Within r2SCAN+rVV10, SiMe3(NMe2) adsorbed on α-cristobalite SiO2(101) with 4.9 Cl per nm² (not dissociated, surface concentration 0.61E14 cm-2) is found to have a deformation energy of the substrate of 0.01 eV, a ΔE_def of the adsorbate of 0.01 eV, an interaction energy between the deformed adsorbate and the deformed surface of -0.43 eV and a nonlocal vdW term of the adsorption energy of -0.31 eV.

Within r²SCAN, an O atom (bonded to 1 In and 2 Ga; 3.00 Å from the defect) at an O vacancy (charge 0; the missing O was bonded to 2 Ga and 1 Zn; nearest metals Ga at 1.5 Å, Ga at 1.6 Å, Zn at 1.9 Å, Ga at 3.5 Å and Zn at 3.5 Å) in a-In–Ga–Zn–O with cation ratio In:Ga:Zn = 1:3:2 (remark: such values missed their lab check; a learned potential made the glass) is found to have a nuclear quadrupole coupling constant C_Q of ¹⁷O of 5.60 MHz and an asymmetry ηQ of the quadrupole coupling tensor of 0.05.

Within r2SCAN on r2SCAN+rVV10 geometries, the reaction Si-O + NH3 → Si-NH2 + H-O of one molecule with one Si-O bond in BSG dielectric containing four boron atoms per 15 silicon atoms (represented by Si30B8O72) (one typical bond, r = 1.61 Å, θ(Si–O–Si) = 144°, nearest neighbors of attacked Si: 4 O, of leaving O: 2 Si) (remark: the same calculation in r2SCAN+rVV10 missed its lab check on reaction energies; the glass is a bond-switching model) is found to have an energy of reaction from the separated gas molecule and glass, negative when energetically favored of 1.03 eV.

Within DD-PBE0 on HSE06 geometries, Ge_Ga-Fe_Ga in GaN (charge +1, spin 5/2, about Cs symmetry, nucleus: Ge with 4 N at 1.88 Å, part of the defect, 3.2 Å from the atom with the most spin) is found to have a ⁷³Ge NQCC (eQV_zz/h) of -2.36 MHz and a Voronoi spin population of the atom of 0.009 electrons.

A Ga atom (neighbours O at 1.83, 1.84 and 1.85 Å; H at 1.65 Å; nearest metal Zn at 3.05 Å; 1.65 Å from the defect) at an O vacancy holding one H (charge -1; as H on metal; the missing O was bonded to 1 In and 2 Ga; nearest metals Ga at 1.9 Å, Ga at 1.9 Å, Zn at 3.0 Å, Ga at 3.1 Å and Ga at 3.2 Å) in a-In–Ga–Zn–O with cation ratio In:Ga:Zn = 1:2:1 was studied in r²SCAN (remark: not checked against measurements; a learned potential made the glass; it may ionize in a larger cell; metals trap two of the electrons, and in HSE06 such forms are almost never as stable as charge +1; includes a lasting rearrangement of the glass; without the cell's charged background, about 0.2 eV higher per unit of positive charge; with the core hole its sign may differ), where its Ga 1s XPS binding energy shift (initial-state approximation) referenced to the mean of all Ga sites in the defect-free film equals 0.05 eV and its initial-state contribution to the Ga 1s binding energy shift, referenced to the same atom with no defect present equals 0.35 eV.

Within GGA-PBEsol, antipolar orthorhombic (Pbca) HfO2 with Gd on 12.5% of the cation sites, Si on 6.25% of the cation sites and compensating vacancies on 3.12% of the O sites (stress-free, one quasi-random Hf26Gd4Si2O62 cell) (remark: not checked against measurements; the polar phase is strongly distorted) is found to have a ΔE relative to the polar Pca2_1 phase of -1.0 meV per formula unit.

Within RPBE on rescaled rev-vdW-DF2 geometries, Zr substituting for one Si atom at a depth of 4.9 Å in Ni/Si-terminated NiSi(111) (shortest axis b, longest axis c) (remark: the same calculation in rev-vdW-DF2 missed its lab check on pure metals) is found to have a Zr-for-Si substitution energy vs. solid zirconium and silicon of 0.58 eV.

The point defect Sb_Ga in GaSb (minimum-energy configuration at every charge state) was studied in DD-r2SCAN (remark: not checked against measurements), where its triply degenerate eigenvalue of the elastic dipole tensor (q = +2, EF = Ev, > 0 for dilatation of the crystal) equals 7.3 eV.

the reaction Si2H6* → 2 SiH3* on Co/Si-terminated CoSi(100) precovered with 1.9 (EtCp) per nm² (1.56 nm² cell) was studied in harmonic transition-state theory on RPBE//rev-vdW-DF2 (remark: the barrier may be too high, as the path starts above the reactants' lowest state; a lower path, on which other bonds change too, may exist), where its log10(k_rev/s⁻¹) at 300 °C, per site at unit coverages equals 3.1 and its log10 of the reactive uptake coefficient at 300 °C, excluding site blocking by the layer equals -3.7.

Within optB86b-vdW on r2SCAN geometries, vacancy-assisted K migration in TiB2 (P6/mmm, No. 191) (substituting for Ti, as a complex with a vacant Ti site) (remark: not checked against measurements; activation energies built on it missed their lab check) is found to have a migration barrier within the (001) plane of 5.09 eV, an upper bound on the migration barrier for three-dimensional diffusion of 8.33 eV and an E_saddle,max (solute hops) − E_min (solute–vacancy pair) of 1.43 eV.

the conversion of adsorbed Ru(acac)2(CO)2 into adsorbed Ru(CH3C(O)CHC(CH2)O)(acac)(CO)2 plus adsorbed H on Ru(0001) covered beforehand with 12.6 Si per nm² (1.59 nm² cell, acac: acetylacetonate) was studied in harmonic transition-state theory on rev-vdW-DF2 (remark: this method missed its lab check on clean surfaces' barriers; the surface itself rearranges; an adsorbed state may be short-lived; the layer has a lower arrangement that the search missed; the search may have missed a lower arrangement of the layer; DFT didn't follow the whole path; may be too fast, as any rise to the separated fragments isn't counted), where its log10 of the forward rate coefficient in s⁻¹ at 200 °C equals 3.6, its log10 of the forward rate coefficient in s⁻¹ at 300 °C equals 4.9 and its log10 of the forward rate coefficient in s⁻¹ at 400 °C equals 5.7.

Within r²SCAN, ZrSi2 (Cmcm, No. 63) (C49, cell axes c < a < b, [001] tensile loading with transverse stresses relaxed to zero) (remark: past the first instability in r2SCAN) is found to have a separation of the neighboring silicon atoms pulled apart most under tensile loading to 10% strain of 2.487 Å, a separation of the neighboring silicon atoms pulled apart most under tensile loading to 12.5% strain of 2.511 Å, a separation of the neighboring silicon atoms pulled apart most under tensile loading to 15% strain of 2.534 Å, a separation of the neighboring silicon atoms pulled apart most under tensile loading to 17.5% strain of 2.562 Å, a separation of the neighboring silicon atoms pulled apart most under tensile loading to 20% strain of 2.599 Å and a separation of the neighboring silicon atoms pulled apart most under tensile loading to 22.5% strain of 2.638 Å.

Within GGA-PBEsol, the band of the Si-N stretch of NH bonded to C and Si (mixed with the rock of SiH2 bonded to N and O; one mode per cell) at the reacting site before the step O-H* + O-SiH2(NHtBu)* → (O)2SiH2* + tBuNH2 (earlier: SiH2(NHtBu)2 binds at O-H and loses NHtBu as tBuNH2) on a-InGaZnO4 terminated by OH at an areal density of 6.9 nm⁻² (1.2 nm² per periodic cell) (remark: such values missed their lab check in r2SCAN+rVV10; one small patch, and a learned potential made the glass) is found to have an ω_harm of 589 cm-1.

Within r2SCAN+rVV10, the band of the bend of NH bonded to two Si (the higher in wavenumber of 2 such; 2 modes per cell) at the reacting site before the step N-H* + MoCl5 → N-MoCl4* + HCl on β-Si3N4(0001) with 6.0 NH2 and 6.0 NH per nm² (1.5 nm² cell) (remark: not checked against measurements) is found to have an infrared intensity I⊥ (per cell, field perpendicular to the surface plane) of 29 km/mol.

the aqueous cleavage of the Si-B bond of SiH2(OH)-BH3⁻ (a cluster model of boron-doped silicon) by HF2⁻ with NH4⁺ (reactants plus 3 explicit H2O, preformed etchant complex conc. 1 M, direct non-adduct route) was studied in PBE0-D3(BJ)/SMD//B3LYP-D4 (remark: this method missed its lab check), where its free energy of activation ΔG_act (25 °C, max. rise from reactants or any prior minimum) equals 83.4 kJ/mol and its base-10 logarithm of the per-bond Eyring rate in s⁻¹ at 25 °C and a pre-associated etchant concentration of 1 mol L⁻¹ equals -1.8.

Within r2SCAN + T-matrix and Boltzmann transport, the point defect N_O in m-HfO2 (3-coordinated O site, defect charge +4, 1 unpaired electron, N off-centre in a vacancy–interstitial-like configuration, phonon scattering by free carriers omitted, defect density 1×10²⁰ cm⁻³, directional average) (remark: this method missed its lab check on dopants that give free carriers; leaves out scattering by the defect's spin or reorientation; the host's anharmonic force constants fit less well than usual) is found to have a lattice thermal conductivity κL at 300 K in the mass-only approximation for defect scattering of 13.0 W/(m K).